When F$_2$SSi (Pnna) is calculated with HSE06, the high-frequency relative permittivity is 2.49, the RI is 1.58, the birefringence δ is 0.163, the sub-gap reflectivity R is 0.050 and the α$_{el}$ is 5.81 Å³ per formula unit.